Simulation summary

amorphous In-Ga-Zn-O (In:Ga:Zn = 2:1:1), O atom (neighbours Ga at 1.83 Å (which has 4 O), Zn at 2.00 Å (4 O), Zn at 2.04 Å (4 O), In at 2.22 Å (5 O)), defect-free, melt-quenched sample 7; DFT (r2SCAN) (remark: not checked against measurements; a learned potential made the glass); initial-state ΔBE(O 1s) vs. the O mean in the defect-free film 0.07 eV